{"compound": "Sn3GeO8", "space_group": "Immm, No. 71", "method": "LDA", "computed width of the largest electronic gap close to EF [eV]": 1.134, "computed occupied-unoccupied gap [eV]": 1.134}
{"compound": "AlGa2Sb3", "space_group": "P3m1, No. 156", "system": "(11-20)-oriented surface, 4.4 Å thin film", "method": "LDA", "remark": "doubtful: it includes the strain energy of another functional's geometry", "γ_surf [J m-2]": 0.58}
{"compound": "ZrHf2S6", "space_group": "R-3, No. 148", "method": "PET-OMat-S+D3(BJ) (machine-learned potential)", "atomic volume [Å3/atom]": 21.6}
{"compound": "CdZnSeS", "space_group": "I212121", "method": "PBEsol", "atomic volume [Å3/atom]": 23.5}
{"compound": "Ti3WSi4", "space_group": "Pmm2, No. 25", "system": "neutral W vacancy defect, 32-atom simulation cell, with respect to the elemental phases", "method": "PET-OMAD-S (machine-learned potential)", "formation energy E_f [eV]": 1.68}
{"compound": "sodium lanthanum oxide (NaLaO2)", "space_group": "I4_1/amd, No. 141", "system": "(001)-oriented surface, 8.5 Å thin film", "method": "PBEsol", "γ_surf [J m-2]": 0.54}
{"compound": "TiZrGe2Si2", "space_group": "C2, No. 5", "system": "(100)-oriented surface, 4.4 Å thin film", "method": "r²SCAN", "density of states within about 0.2 eV of the Fermi energy [states/eV per atom]": 0.328}
{"compound": "SnPt2S3Se3", "space_group": "Cm", "system": "sheet, 2 layers", "method": "HSE06@PBE", "remark": "doubtful", "conduction band minimum below the vacuum level [eV]": 4.59}
{"compound": "WO2", "space_group": "R3m", "system": "sheet, 2 layers", "method": "PET-OMAD-S+D3(BJ) (machine-learned potential)", "cleavage energy Ecl [J m-2]": 0.65}
{"compound": "B6N5P", "space_group": "Cm, No. 8", "system": "S on the N site (site 3 of 5), 1-in-15 replacement", "method": "GFN1-xTB (tight binding)", "computed occupied-unoccupied gap [eV]": 0.000}
{"compound": "molybdenum sulfide selenide (MoSeS)", "system": "sheet", "method": "GFN1-xTB (tight binding)", "remark": "doubtful: the cell and its end members may not have kept one structure", "mixing enthalpy ΔH_mix with respect to MoS2 and MoSe2 in the same 2D structure [meV per atom]": -12.23}
{"compound": "MoGeC2", "space_group": "P3m1, No. 156", "system": "(11-20)-oriented surface, 6.4 Å thin film", "method": "r²SCAN", "conduction band minimum below the vacuum level [eV]": 4.66}
{"compound": "Ge4Si", "space_group": "C2/m", "system": "(001) surface, 8.5 Å film, hydrogen-capped", "method": "HSE06@PBE", "computed band gap [eV]": 2.03, "experiment": "bulk Ge0.8Si0.2 (alloy, Fd-3m): band gap = 0.86 eV (single crystal)"}
{"compound": "Sb2Se2Te", "space_group": "R3m", "system": "sheet, 3 layers", "method": "HSE06@PBE", "remark": "doubtful", "conduction band minimum below the vacuum level [eV]": 4.10}
{"compound": "SnGe2C3", "space_group": "Imm2", "system": "(010) surface, 10.0 Å film, hydrogen-capped", "method": "HSE06@PBE", "VBM depth below vacuum [eV]": 4.80}
{"compound": "Al6Ga4In2As3P9", "space_group": "P1, No. 1", "method": "PBEsol", "directional harmonic mean hole mass ⟨1/mh*⟩⁻¹ [m0]": 0.234, "ΔE_mix vs. P1 InGa2Al3As6 and P1 InGa2Al3P6 [meV per atom]": 4.221}